Simulation summary

Formula & Case & Functional & Remark & Result \\
\hline
first TS for cleaving the Si-C bond of an organosilicate low-k cluster, Si(CH₃)(OH)₂-CH₃, by aqueous OH⁻ & 3 further explicit waters, etchant at 1 mol/L, associative path; at this point: Si-O forms & B3LYP-D4/C-PCM & - & Si-C distance (bond to the leaving group) 1.876 Å; magnitude of the imaginary frequency 140 cm-1; Si-O distance (forming bond) 2.396 Å; angle between the forming bond and the bond to the leaving group 82 degrees \\
the product complex of the gas-phase reaction Ru(dmpd)2 + SiH(NH2)3 → RuH(dmpd) + Si(NH2)3(CH(C(CH2)(CH3))2) & singlet; second reactant: a molecular model of a hydride on nitride; surface modeled: silicon nitride; dmpd: 2,4-dimethylpentadienyl & ωB97X-D3(BJ) & - & Si-C distance (bond that the reaction forms) 1.88 Å; Si-C Mayer bond order (bond that the reaction forms) 1.00 \\
an intermediate of the gas-phase reaction Ru(C2H5)Cp(CO)2 + Si(OH)(OSiH3)3 → Ru(C2H5)(OH)(CO)2 + Si(OSiH3)3(cyclo[CHCHCHCHCH]) & singlet, with both the old and the new bonds; second reactant: a molecular model of a lone silanol; surface modeled: silica & ωB97X-D3(BJ) & - & Si-C distance (bond that the reaction forms) 1.92 Å; Si-C Mayer bond order (bond that the reaction forms) 0.91 \\
the intermediate in the aqueous oxidation of the Si-C bond of Si(OSiH3)2(OH)-CH3 (a cluster model of a low-k organosilicate) by HO2⁻ & 3 further explicit waters, etchant at 1 mol/L, multistep oxidation; at this point: adduct & B3LYP-D4/C-PCM & - & Si-C distance (bond to the leaving group) 1.881 Å \\
first saddle point for aqueous H₃PO₄ etching of the Si-C bond of Si(OH)₂F-CH₃, modelling a low-k organosilicate & 3 further explicit waters, etchant at 1 mol/L, associative path; at this point: Si-O forms & B3LYP-D4/C-PCM & - & Si-C distance (bond to the leaving group) 1.844 Å; magnitude of the imaginary frequency 135 cm-1; Si-O distance (forming bond) 2.319 Å; angle between the forming bond and the bond to the leaving group 82 degrees \\
transition state of the gas-phase reaction CoCp2 + Si(OCH3)(OSiH3)3 → Co(CH3O)Cp + Si(OSiH3)3(cyclo[CHCHCHCHCH]) & quartet path; second reactant: a molecular model of a methoxy group; surface modeled: silica & ωB97X-D3(BJ) & another of the model's groups binds in the highest saddle, which may lie too low & Si-C distance (forming bond) 2.52 Å; Si-C Mayer bond order (forming bond) 0.33 \\
TS for the homogeneous vapor-phase exchange of ligands that converts Pt(CH₂CHCH₂)₂ and SiCl(CH₃)₃ into Pt(CH₂CHCH₂)Cl and Si(CH₂CHCH₂)(CH₃)₃ & step 2 of 2 on the singlet surface & ωB97X-D3(BJ) & - & Si-C distance (bond that the reaction forms) 2.03 Å; Si-C Mayer bond order (bond that the reaction forms) 0.85 \\
intermediate in the aqueous oxidation of the Si-C bond of Si(OSiH3)(OH)2-CH3 (a cluster model of a low-k organosilicate) by H2O2 with F⁻ & 3 further explicit waters, etchant at 1 mol/L, its parts already together, multistep oxidation; at this point: adduct & B3LYP-D4/C-PCM & - & Si-C distance (bond to the leaving group) 1.873 Å \\
intermediate in the aqueous cleavage of the Si-C bond of Si(OH)3-CF3 (a cluster model of a low-k film, as made or after a plasma) by F⁻ & 3 further explicit waters, etchant at 1 mol/L, associative path; at this point: adduct & B3LYP-D4/C-PCM & - & Si-C distance (bond to the leaving group) 1.997 Å; Si-F distance (new bond) 1.728 Å; angle between the new bond and the bond to the leaving group 180 degrees \\
transition state of the gas-phase reaction Al(CH3CH(CH3)O)(CH3)2 + SiF(OSiH3)3 → Al(CH3CH(CH3)O)(CH3)F + Si(CH3)(OSiH3)3 & singlet path; second reactant: a molecular model of a fluoride; surface modeled: silica & ωB97X-D3(BJ) & - & Si-C distance (forming bond) 2.21 Å; Si-C Mayer bond order (forming bond) 0.58 \\
the transition state in the aqueous cleavage of the Si-C bond of SiH-CH2 at a corner of the cage Si4(CH2)6, whose other corners bear H (a cluster model of SiC) by HF2⁻ & 3 further explicit waters, etchant at 1 mol/L, direct path with no adduct; at this point: Si-F forms, Si-C breaks and H transfer & B3LYP-D4/C-PCM & - & Si-C distance (bond to the leaving group) 2.545 Å; magnitude of the imaginary frequency 698 cm-1; Si-F distance (forming bond) 1.780 Å; angle between the forming bond and the bond to the leaving group 170 degrees \\
transition state of the gas-phase reaction Hf(CH3O)(MeCp)2(CH3) + cyclo[OSiH2OSiH2OSiH2] → Hf(OSiH2OSiH2OSiH2(cyclo[C(CH3)CHCHCHCH]))(CH3O)(MeCp)(CH3) & singlet path; second reactant: a molecular model of a siloxane ring of three Si; surface modeled: silica & ωB97X-D3(BJ) & - & Si-C distance (forming bond) 2.17 Å; Si-C Mayer bond order (forming bond) 0.55 \\
initial complex of AlH(CH₃)₂ with SiCl(CH₃)₃ on the gas-phase ligand-exchange pathway to AlH(CH₃)Cl + Si(CH₃)₄ & multiplicity: singlet & ωB97X-D3(BJ) & - & Si-C distance (bond that the reaction forms) 4.46 Å; Si-C Mayer bond order (bond that the reaction forms) 0.00 \\
the second transition state in the aqueous cleavage of the Si-C bond of Si(OH)F2-CH2SiH3 (a cluster model of SiC or SiCO) by NH2O⁻ & 3 further explicit waters, etchant at 1 mol/L, associative path; at this point: Si-C breaks and H transfer & B3LYP-D4/C-PCM & - & Si-C distance (bond to the leaving group) 2.501 Å; magnitude of the imaginary frequency 652 cm-1 \\
transition state of the gas-phase reaction Hf(CH3)2Cp2 + cyclo[OSiH2OSiH2OSiH2OSiH2] → Hf(OSiH2OSiH2OSiH2OSiH2(cyclo[CHCHCHCHCH]))(CH3)2Cp & singlet path; second reactant: a molecular model of a siloxane ring of four Si; surface modeled: silica & ωB97X-D3(BJ) & another of the model's groups binds in the highest saddle, which may lie too low & Si-C distance (forming bond) 2.27 Å; Si-C Mayer bond order (forming bond) 0.50 \\
first transition state in the aqueous cleavage of the Si-C bond of Si(OH)3-CH2SiH3 (a cluster model of SiC or SiCO) by HF & 6 further explicit waters, etchant at 1 mol/L, dissociative path; at this point: H transfer & B3LYP-D4/C-PCM & - & Si-C distance (bond to the leaving group) 1.949 Å; magnitude of the imaginary frequency 784 cm-1 \\
the transition state of the gas-phase insertion Si(CH3)3(N(CH3)2) + GeH2 → CH3GeH2Si(CH3)2N(CH3)CH3 & singlet path & ωB97X-D3(BJ) & - & Si-C distance (breaking bond) 2.24 Å; Si-C Mayer bond order (breaking bond) 0.54; Si-Ge distance (forming bond) 2.47 Å; Si-Ge Mayer bond order (forming bond) 0.65; Ge-C distance (forming bond) 2.24 Å; Ge-C Mayer bond order (forming bond) 0.60 \\